Calculated properties

crystal; symmetry; theory; remark; result
NbGe2O6; P-31m; r2SCAN; doubtful: a missing or small moment may come from starting with too little spin, or none; formation energy per atom -2.11 eV per atom
CaNiSi3; Cmmm; PET-OMat-S (machine-learned potential); -; wavenumber of the lowest-lying optical phonon at the Brillouin zone centre (negative if imaginary) 74.46 cm-1
NiNa2CuO4; P2/m; PBEsol; doubtful: two programs disagree under PBEsol; net spin moment 0.27 μB per atom
PbB2F8; P-3m1; r²SCAN+rVV10; -; CBM effective mass 0.84 m_0